Q: What does r2SCAN give for Ba2CrN3 (P-1) (at 600 K)?
A: The median MFP of heat-carrying phonons is 19 nm, the median velocity of the phonons responsible for heat conduction is 2.5 km/s and the median τph (heat carriers) is 6.4 ps.

Q: What does r²SCAN+rVV10 give for Sr3SeS2 (P-3m1)?
A: The mean onsite force constant of the strontium atoms is 84 N/m, the mean onsite force constant of the selenium atoms is 83 N/m and the mean onsite force constant of the sulfur atoms is 78 N/m.

Q: What does r2SCAN give for KPO3NH3 (P2_1/c) (at 300 kelvin)?
A: The median MFP of heat-carrying phonons is 9.6 nm, the median velocity of the phonons responsible for heat conduction is 2.5 km/s and the median τph (heat carriers) is 3.7 ps.

Q: What does r2SCAN give for orthorhombic FeSi2 (at 300 kelvin)?
A: The median MFP of heat-carrying phonons is 54 nm, the median velocity of the phonons responsible for heat conduction is 4.8 km/s and the median τph (heat carriers) is 11 ps.